{"formula": "ISe2Tl5", "sg": "No. 140", "xc": "r2SCAN+rVV10", "net spin moment [μ_B/atom]": 0.0}
{"formula": "NaSbBr2F2", "sg": "P1", "xc": "r2SCAN", "net spin moment [μ_B/atom]": 0.0}
{"formula": "CdN2Si", "sg": "No. 122", "xc": "r2SCAN", "net spin moment [μ_B/atom]": 0.0}
{"formula": "La2PtO2", "sg": "I4/mmm", "xc": "HSE06", "net spin moment [μ_B/atom]": 0.0}
{"formula": "Ta4NiBeH2", "sg": "I422", "xc": "r2SCAN", "net spin moment [μ_B/atom]": 0.0}
{"formula": "BiNaSr", "sg": "No. 194", "xc": "r2SCAN", "net spin moment [μ_B/atom]": 0.0}
{"formula": "Ba2CdP2", "sg": "No. 36", "xc": "r2SCAN+rVV10", "net spin moment [μ_B/atom]": 0.0}
{"formula": "La5LuIn2", "sg": "Pmmm", "xc": "r2SCAN", "net spin moment [μ_B/atom]": 0.0}
{"formula": "Sb2Sn2Te5", "sg": "No. 164", "xc": "optB86b-vdW", "net spin moment [μ_B/atom]": 0.0}
{"formula": "As2Na4Sr", "sg": "No. 166", "xc": "r2SCAN+rVV10", "net spin moment [μ_B/atom]": 0.0}
{"formula": "CLa2O5", "sg": "No. 63", "xc": "r2SCAN", "net spin moment [μ_B/atom]": 0.0}
{"formula": "SnPO3F", "sg": "Cc", "xc": "r2SCAN", "net spin moment [μ_B/atom]": 0.0}